Task: estimate the PET-OMat-S (machine-learned potential) result for Cd₂Cs₂Li₂SeTe₃ (C2).
Answer: formation energy -0.95 eV per atom

Task: estimate the LDA result for Mg2NiAg3 (R-3m) (on the lattice of Mg2NiCu3).
Answer: density of states within about 0.2 eV of the Fermi level 0.345 states/eV per atom

Task: estimate the r2SCAN0+SOC result for Cd₄HgSeTe₄ (I4̄) (ε_[110] = -2.4%, uniaxial).
Answer: theoretical smallest direct gap 1.755 eV, energy relative to the unstrained cell 2.109 meV/atom and uniaxial stress, positive in tension -0.823 GPa

Task: estimate the r2SCAN+D4 result for AlAs₄In₄P (Imm2).
Answer: lowest optical phonon at the zone centre (negative if imaginary) 46.82 cm⁻¹